{"formula": "Sc3TiN4", "sg": "Cmmm", "case": "neutral N vacancy (next to 4 Sc and 2 Ti), 32-atom cell, from the pure elements", "xc": "r2SCAN+D3(BJ)-ATM", "formation energy [eV]": 4.18}
{"formula": "ordered Zr2Se0.5S0.5", "sg": "C2/m", "xc": "PET-OMAD-S (machine-learned potential)", "isotropic shear modulus μ (Hill approximation) [GPa]": 49.15, "Young's modulus (Voigt–Reuss–Hill average) [GPa]": 127.8, "highest zone-center phonon frequency of the computed cell [1/cm]": 292.4, "formation energy referenced to the P63/mmc phases of Zr2S and Zr2Se [meV atom⁻¹]": 12.56, "Poisson's ratio from the Hill-averaged bulk and shear moduli": 0.300, "longitudinal wave velocity of the polycrystalline aggregate [km/s]": 5.164}